DFT results

Calculations on Fe8Ga (P-3m1) with r2SCAN meta-GGA yield a bulk modulus K of 173 GPa.

With r2SCAN+rVV10, we obtain for ordered Ge0.75Si0.25 (P-4m2) a bulk modulus K of 80 GPa.

With r2SCAN meta-GGA, we obtain for Cs2Li2CuGaSe4 (C222) a bulk modulus K of 25 GPa.

Calculations on TbMg2 (P6_3/mmc) with r2SCAN meta-GGA yield a bulk modulus K of 44 GPa.